At the Stillinger-Weber (force field) level, ordered ZnS0.4Te0.6 (space group R3m) shows a lowest optical phonon frequency at Γ (imaginary shown as negative) of 40.30 cm-1.
At the DFT (PBEsol) level, Zn2WO4 (space group C2/c) shows a V/N of 13.3 A^3/atom.